tetradymite Bi$_2$Te$_2$S, shear strain of +3.38% between the [1-100] and [0001] directions / DFT-LDA / elastic strain energy 2.744 meV atom⁻¹ / tangential stress 0.800 GPa
AgAl3 (C2/c) / hybrid DFT (HSE06) / volume 17 Å³/atom
monoclinic ordered InP$_{0.25}$As$_{0.25}$Sb$_{0.5}$ (Cm) / PBEsol+D3(BJ) / density of states within about 0.4 eV of the Fermi energy 0.074 states/eV per atom
monoclinic Cu$_2$ZnSnSeTe$_3$ (Cm), +2% (001) biaxial strain / DFT (PBEsol) / density of states within about 0.2 eV of the Fermi energy 0.095 states/eV per atom / elastic strain energy 4.020 meV atom⁻¹ / average in-plane stress (σ$_{xx}$ + σ$_{yy}$)/2 (tensile > 0) 1.179 GPa
HfTi2Ga3 (P-3m1) / hybrid DFT (HSE06) (remark: doubtful: it includes the strain energy of another functional's geometry) / formation enthalpy -0.3 eV per atom
hexagonal YPd$_2$Al$_3$ (P6/mmm), lattice fixed to that of YCu$_2$Al$_3$ / DFT (PBEsol) / theoretical bandgap 0.0 eV
tetragonal GaPSe$_4$ (P-42c), P = 1.5 GPa / HSE06+D3 / volume strain ε$_V$ -8.931 %
monoclinic Ga$_2$Se$_2$S (Cm) / DFT (PBEsol) (remark: doubtful) / mean electronic dielectric constant ε$_∞$ 6.445 / isotropically averaged refractive index n(λ → ∞) 2.539